{"compound": "Sm3Au3Bi4", "space_group": "I-43d", "system": "Sn on Bi's site", "method": "r²SCAN+rVV10 with HSE06 band edges", "no. of unpaired electrons for defect charge 0": 1, "no. of unpaired electrons for defect charge -1": 0.00}
{"compound": "Sr2GaSiP", "space_group": "P21/m, #11", "system": "tin at the gallium position", "method": "r²SCAN+rVV10 with HSE06 band edges", "remark": "further charges may be stable", "no. of unpaired electrons for defect charge +1": 0.00, "no. of unpaired electrons for defect charge 0": 1}
{"compound": "Bi25GaO39", "space_group": "P1, #1", "system": "nitrogen at the oxygen position, Wyckoff position 1a (0.32, 0.53, 0.42)", "method": "r²SCAN with HSE06 band edges", "no. of unpaired electrons for defect charge +1": 0.00, "no. of unpaired electrons for defect charge 0": 1, "no. of unpaired electrons for defect charge -1": 0.00}
{"compound": "Co3InSnS2", "space_group": "R-3m", "system": "O on S's site", "method": "r²SCAN with HSE06 band edges", "no. of unpaired electrons for defect charge +1": 1, "no. of unpaired electrons for defect charge 0": 0.00}
{"compound": "tetragonal LaVO4", "space_group": "I41/amd", "system": "interstitial La", "method": "r²SCAN with HSE06 band edges", "remark": "further charges may be stable", "no. of unpaired electrons for defect charge +3": 0.00, "no. of unpaired electrons for defect charge +2": 1, "no. of unpaired electrons for defect charge +1": 0.00}
{"compound": "Na2PdP2O7", "space_group": "C2/c, #15", "system": "chlorine at the oxygen position, 8f site at (0.19, 0.48, 0.39)", "method": "r²SCAN with HSE06 band edges", "remark": "further charges may be stable", "no. of unpaired electrons for defect charge +1": 0.00, "no. of unpaired electrons for defect charge 0": 1}
{"compound": "sulvanite-type Cu3VTe4", "system": "vacant vanadium site", "method": "r²SCAN+rVV10 with HSE06 band edges", "remark": "further charges may be stable", "no. of unpaired electrons for defect charge +1": 0.00, "no. of unpaired electrons for defect charge 0": 1, "no. of unpaired electrons for defect charge -1": 2, "no. of unpaired electrons for defect charge -2": 3}
{"compound": "Ba(NO3)Cl", "space_group": "Pnma, #62", "system": "fluorine at the oxygen position, crystallographic site 8d, x/a = 0.07, y/b = 0.55, z/c = 0.35", "method": "r²SCAN with HSE06 band edges", "remark": "further charges may be stable", "no. of unpaired electrons for defect charge +1": 0.00, "no. of unpaired electrons for defect charge 0": 1, "no. of unpaired electrons for defect charge -1": 0.00}